## AlCuMg2Se4 (space group I-42m, No. 121)
an optimally tuned hybrid (PBE-based, with a spin-orbit correction) results
computed band gap indirectness (E_dir − E_g) from the optimally tuned hybrid: 0.00 eV

## lakargiite (CaO3Zr)
an optimally tuned hybrid (PBE-based, with a spin-orbit correction) results
computed band gap indirectness (E_dir − E_g) from the optimally tuned hybrid: 0.00 eV